Ca4Cu8SiGeAs6 (I-42m) / BEEF-vdW / ΔHf -0.45 eV/atom
Pd8Bi3P (Cm) / r²SCAN / ΔHf -0.29 eV/atom
CuZnAs (P-3m1) / PET-MAD-S 1.6 (machine-learned potential) / ΔHf -0.05 eV/atom
Cs2ZnCl3F2 (Amm2) / SevenNet-l3i5 (machine-learned potential) / ΔHf -1.80 eV/atom
ZrIr2Cu (P4/mmm) / PBEsol / ΔHf -0.54 eV/atom
Sn₂SiTeSe₂S (Cm) / PET-OMat-S (machine-learned potential) / ΔHf -0.36 eV/atom
Ag₂Cu₃ intermetallic (P4/mmm) / PET-OMAD-S (machine-learned potential) / ΔHf 0.05 eV/atom
nickel silicide (Ni₅Si) (Cmmm) / AM05 (remark: doubtful: it includes the strain energy of another functional's geometry) / ΔHf -0.34 eV/atom
Zn₂HgSSe₂ (Imm2) / PBEsol / ΔHf -0.53 eV/atom
strontium calcium oxide (SrCa₂O₃) (P3̄m1) / LDA (remark: doubtful: it includes the strain energy of another functional's geometry) / ΔHf -3.24 eV/atom
Sr₂Pt₂Al₃ intermetallic (C2/m) / rev-vdW-DF2 (remark: doubtful: it includes the strain energy of another functional's geometry) / ΔHf -0.83 eV/atom
ordered Sb₂AsTe₁.₅Se₀.₅ (Cm) / r2SCAN+D3(BJ) / ΔHf -0.08 eV/atom
BiSb₃O₂S₄ (Cm) / MACE-MPA-0 (machine-learned potential) / ΔHf -0.63 eV/atom
Ir₄Pt₅ intermetallic (I4/mmm) / r2SCAN+SOC (remark: doubtful: it includes the strain energy of another functional's geometry) / ΔHf 0.08 eV/atom
CoNi₂Ga₆ intermetallic (P3̄m1) / GAM (remark: doubtful: it includes the strain energy of another functional's geometry) / ΔHf -0.15 eV/atom
AlIn₂As₂Sb (I4̄m2) / r²SCAN / ΔHf -0.37 eV/atom
BaPt₄In₆ intermetallic (I4̄2m) / optB88-vdW (remark: doubtful: it includes the strain energy of another functional's geometry) / ΔHf -0.52 eV/atom
YLuO3 (R3c) / WC (remark: doubtful: it includes the strain energy of another functional's geometry) / ΔHf -3.69 eV/atom
Au₂SnBi intermetallic (Pmmn) / PET-OMAD-S (machine-learned potential) / ΔHf -0.13 eV/atom
potassium silver gold telluride (K₂AgAuTe₂) (P6̄m2) / WC (remark: doubtful: it includes the strain energy of another functional's geometry) / ΔHf -0.61 eV/atom
AcAt₃ (P6₃/m) / r2SCAN+SOC (remark: doubtful: it includes the strain energy of another functional's geometry) / ΔHf -1.41 eV/atom
InAl₂B₃P₃Sb₃ (P31m) / PBEsol / ΔHf 0.01 eV/atom
TiTa₄W₅ intermetallic (P4/mmm) / r²SCAN / ΔHf -0.05 eV/atom
Hf2FeCu (P4/mmm) / r²SCAN / ΔHf -0.14 eV/atom